Simulation summary

CHC(CH)CH on Si-terminated hexagonal MoSi$_2$(10-11) was studied in rev-vdW-DF2, where its minimum adsorbate–surface C–Si distance equals 1.84 angstrom, its minimum adsorbate–surface C–Mo distance equals 2.31 angstrom, its longest C-H bond length in the adsorbate equals 1.10 angstrom and its r$_{max}$(C–C), adsorbate-internal bonds equals 1.49 angstrom.
Within ωB97M-V//ωB97X-D3(BJ), gaseous Sr(OH)2 (name: dihydroxostrontium) (remark: not checked against measurements) is found to have a VIE of 9.43 eV, an ionization energy (adiabatic) of 8.41 eV, a VEA of 0.18 eV, an electron affinity (adiabatic) of 0.29 eV and a VDE of the anion of 0.38 eV.
Within r2SCAN+rVV10, initially bare TiN(100), after replacing 1.4 N per nm² by 3 F each (0.71 nm² cell) is found to have a mean atoms-in-molecules (AIM) charge by Bader partitioning for added F with Ti coordination number 1 of -0.69 e and a mean F-Ti bond length for added F bonded to 1 Ti of 1.813 angstrom.
An In atom (neighbours O at 2.02, 2.10, 2.12, 2.14 and 2.43 Å; nearest metal Zn at 2.89 Å; 2.45 Å from the defect) at an O vacancy (charge +2; the missing O was bonded to 2 In and 1 Zn; nearest metals Zn at 2.0 Å, In at 2.5 Å, In at 2.6 Å, Zn at 2.8 Å and Zn at 3.0 Å) in amorphous InGaZnO4 (cooled at 270 K/ps) was studied in DFT (r2SCAN) (remark: not checked against measurements; a learned potential made the glass; includes a lasting rearrangement of the glass; without the cell's charged background, about 0.2 eV higher per unit of positive charge; with the core hole its sign may differ), where its initial-state indium 1s core-electron binding energy minus its mean value in the film without defects equals 0.22 eV and its defect-induced initial-state shift in the In 1s binding energy of the same atom equals 0.38 eV.
the reaction TiI4* + SiH3* → TiI3* + SiH3I* on Si-terminated C49-TiSi2(021) (axes a < c < b) was studied in r2SCAN+rVV10//rev-vdW-DF2 (remark: this method puts whole depositions too far uphill; the surface itself rearranges), where its reaction energy with each species adsorbed separately equals 1.15 eV.
an MFM capacitor of P4mm-phase BaTiO$_3$ (001) with its O-terminated RuO$_2$(110) top and bottom electrodes shorted (11 cation planes thick, ending in BaO, rutile RuO2 strained to fit the film, single domain) was studied in TASK on r2SCAN+rVV10 geometries (remark: the same calculation in r2SCAN+rVV10 missed its lab check; an interface reacted; sensitive to spin; includes any change in the interface's bonding), where its electron barrier with polarization pointing away from the electrode minus that with it pointing toward the electrode equals 0.11 eV.
the homogeneous gas reaction in which InCl$_3$ and Al(C$_2$H$_5$)$_3$ swap ligands to yield In(C$_2$H$_5$)Cl$_2$ and Al(C$_2$H$_5$)$_2$Cl was studied in CCSD(T)//ωB97X-D3(BJ) (remark: not checked against measurements), where its heat of reaction ΔH at 298 K equals -82.5 kJ/mol.
Within r2SCAN+rVV10, H$_2$O on an otherwise clean Ta(110) surface (coverage 0.81 per nm², intact) (remark: this method missed its lab check; at best metastable, as a reacted form is lower in r2SCAN+rVV10) is found to have a binding energy to the surface (negative if bound) of -0.88 eV.
Within r2SCAN+rVV10//rev-vdW-DF2, O atom transfer from adsorbed MoO$_2$I to the Si-terminated Mo$_3$Si(110) surface, leaving MoOI* (remark: this method puts whole depositions too far uphill) is found to have a reaction energy with each species adsorbed separately of 0.27 eV.
Within r2SCAN+rVV10, hexafluoroacetylacetone (enol) adsorbed on amorphous SiO2 with 4.1 F per nm² (coverage 0.69 per nm², intact) (remark: one small patch, and a learned potential made the glass; the surface is metastable, as it has a lower form) is found to have an energy cost of deforming the surface to its adsorbed geometry of 0.02 eV, a distortion energy of the adsorbate, E$_{dist}$,ads of 0.01 eV, an interaction energy of the strained adsorbate and surface in the distortion/interaction analysis of -0.91 eV and a nonlocal dispersion contribution to the adsorption energy of -0.59 eV.
the gas-phase reaction AsF3 + H2O → AsF2(OH) + HF was studied in PBE0-D3(BJ) (remark: not checked against measurements; the barrier from the reactants' complex may be much higher), where its one-step activation enthalpy at 298 K relative to the separated reactants equals 66.1 kJ/mol and its single-step activation entropy from isolated reactants at T = 298 K, p = 1 bar equals -144 J/(mol K).
Within DFT (r2SCAN), antimony-doped β-Ga$_2$O$_3$ (C2/m) at a doping level of 6.3×10²⁰ cm⁻³ (1.67% of the gallium sites) (periodic array of neutral dopants, site beside 6 O, at the undoped r2SCAN lattice, site symmetry m, no spin-orbit coupling) (remark: not checked against measurements; another form is close in energy, and other methods may prefer it) is found to have a v$_{doped}$/v$_{undoped}$ (conduction band velocity, supercell folding corrected, at the filling level for one electron per dopant) of 0.94, a Bloch character of the unfolded conduction band at the filling level for one electron per dopant atom of 87 %, an antimony admixture in the conduction band at the level reached if each dopant gave one electron of 2.1 % and a percentage contribution of the replaced atom to the undoped conduction band, at the level it would fill to if each dopant gave one electron of 0.9 %.